the aqueous equilibrium [Ru(OH)(H2O)5]⁺ ⇌ [Ru(OH)2(H2O)4] + H⁺ by ωB97M-V/SMD//B3LYP-D4 with 12 explicit outer waters (remark: this method missed its lab check; the method's mean absolute error on like measurements is 1.6 log units) -> −log Ka at 25 °C 10.3, standard reaction Gibbs energy at 25 °C 58.7 kJ/mol
clean TiN(100), C atom (bonded to 2 C and O, and to Ti of the surface) of intact adsorbed hexafluoroacetylacetone (enol), coverage 0.86 × 10¹⁴ cm⁻² by PBEsol ΔSCF on r2SCAN+rVV10 geometries (remark: not checked against measurements; at best metastable, as a reacted form is lower) -> core-level C 1s binding-energy shift (relative to C bonded to O and 2 C in gaseous Hhfac, 1.31, 1.36 and 1.52 Å from its heavy neighbours, after adding the adsorbate-free surface's work function) -5.37 eV